RPBE//rev-vdW-DF2 run on reaction Cu(hfac)2* → Cu(hfac)* + hfac* on Al-terminated θ-CuAl2(001) precovered with 15.9 Al per nm², 1.83 nm² cell, hfac: hexafluoroacetylacetonate finished: Ea,app (from the gas-phase reactant) = -2.25 eV
r2SCAN ΔSCF on r2SCAN+rVV10 geometries run on bare TiN(100), surface Ti atom (bonded to 5 N, and to F of the adsorbate; 0.1 Å below the adsorbate-free surface's top heavy atom) beside reacted hexafluoroacetylacetone (enol) (split into C5H2F5O2 (on Ti) and F (on Ti)), coverage 0.86 per nm² (remark: its lab check passed, but had no case like this; its calibration, in a metal, may not carry over; other products may be lower) finished: BE(Ti 2p3/2) relative to the Fermi edge with single-line experimental calibration = 454.87 eV
r2SCAN on r2SCAN+rVV10 geometries run on Mo(110) surface with a 1/2 ML (2×1) oxygen overlayer in threefold sites, C atom (in C5HF6O2; bonded to O and 2 C; one of 2 alike) of reacted hexafluoroacetylacetone (enol) (split into C5HF6O2 (on Mo) and H (on O)), coverage 0.89 × 10¹⁴ cm⁻² (remark: other products may be lower) finished: ground-state Bader charge of C = 0.53 e, QTAIM charge of C in the presence of the core hole, including the hole's charge = -0.55 e, screening electrons gained by the adsorbate with the core hole (Bader count, which overstates charge transfer) = 0.86
optB88-vdW//rev-vdW-DF2 run on *CH2CH → *CH2C + *H on Mo5Si3(110) (Si-terminated) (remark: not checked against measurements) finished: ΔrE for separately adsorbed species = -0.19 eV
r2SCAN-D4/SMD//B3LYP-D4 with no outer waters run on reaction [Ga(H2O)6]³⁺ + HPO4²⁻ ⇌ [Ga(H2PO4)(OH)(H2O)4]⁺ + H2O in aqueous solution, ligand, in any protonation state: phosphate (remark: the same calculation in ωB97M-V/SMD missed its lab check; the method's mean absolute error on like measurements is 8.8 log units) finished: log₁₀ K_bind (25 °C) = 25.2
r2SCAN+rVV10 run on substrate-free ZrO2 film with a thickness of 8 cation layers, cut parallel to the (101) plane of the polar Pca21 crystal, polar axis c, in-plane lattice relaxed, with areas as cut, with 1 × (OH⁻ added on the positive face and H⁺ added on the negative face) per 37 Å² cell (remark: not checked against measurements) finished: polar displacement at the film centre normalised to bulk, projected on the bulk polarisation direction = 115 %, magnitude of the in-plane cation–anion polar displacement at the film center = 0.233 Å, relative cation–anion displacement at the centre of the film (positive for cations shifted towards the positive surface) = 0.238 Å
PBEsol + Boltzmann transport with a constant mean free path run on LuPd2Ge (Pnma), r2SCAN-relaxed structure, c < b < a (remark: not checked against measurements) finished: [ρ(B) − ρ(0)]/ρ(0) (orbital, B ⊥ J, mean of three axes, Bλ = 100 T nm) = 2.7 %, [ρ(B) − ρ(0)]/ρ(0) (orbital, B ⊥ J, mean of three axes, Bλ = 1000 T nm) = 68 %, orbital Δρ/ρ (B ∥ I, three-axis average, Bℓ = 100 T nm) = 1.3 %, orbital Δρ/ρ (B ∥ I, three-axis average, Bℓ = 1000 T nm) = 22 %
PBEsol (partly with r2SCAN force constants) + T-matrix and Boltzmann transport run on InAs (indium arsenide), tin-on-arsenic substitution (Sn_As), charge state -1, free-carrier scattering neglected, defect concentration 1 × 10²⁰ cm⁻³ (remark: the same calculation in r2SCAN missed its lab check on dopants that give free carriers; the defect's scattering is probably a little low; the host's gap nearly or wholly closes in this functional) finished: mean defect-induced phonon scattering rate at 0.5 THz = 0.077 ns⁻¹, mean defect-induced phonon scattering rate at 1 THz = 6.3 ns⁻¹, mean defect-induced phonon scattering rate at 1.5 THz = 53 ns⁻¹, mean defect-induced phonon scattering rate at 2 THz = 45 ns⁻¹
r2SCAN meta-GGA run on amorphous mixed oxide of indium, gallium and zinc in the atomic proportions 1:3:2, O atom (bonded to 1 In, 1 Ga and 2 Zn; 3.50 Å from the defect) at an O vacancy holding one H (charge -1; as H on metal; the missing O was bonded to 1 Ga and 3 Zn; nearest metals Ga at 1.6 Å, Zn at 1.6 Å, Ga at 2.0 Å, Ga at 3.2 Å and Ga at 3.3 Å) (remark: such values missed their lab check; a learned potential made the glass; it may ionize in a larger cell; metals trap two of the electrons, and in HSE06 such forms are almost never as stable as charge +1) finished: NQCC C_Q for ¹⁷O = -1.34 MHz, ηQ = 0.85
r2SCAN meta-GGA run on fcc copper bicrystal with a Σ3 [1-10] asymmetric tilt boundary joining (331) and (5 5 11) planes (remark: not checked against measurements) finished: separation energy = 3.30 J/m²
ωB97X-V run on product complex of the vapor-phase ligand redistribution MoOF4 + AlH3 → MoH(O)F3 + AlH2F, spin multiplicity 1 finished: length of the Mo–F bond that is cleaved in the reaction = 3.94 Å, Mo-F Mayer bond order (bond broken by the reaction) = 0.00, length of the Al–H bond that is cleaved in the reaction = 2.75 Å, Al-H Mayer bond order (bond broken by the reaction) = 0.00, Mo–H distance (bond formed in the reaction) = 1.67 Å, MBO(Mo–H) for the bond formed during the reaction = 0.92
r2SCAN meta-GGA run on a-InGaZnO (In:Ga:Zn = 2:1:3) with one O atom replaced by N, EF = EC, with ½N2 and ½O2 as reference states (remark: a learned potential made the glass; not checked against measurements, and a related check on crystals missed; a single hole may be bound too weakly) finished: σ(E_f) over sites, q = 0 = 0.17 eV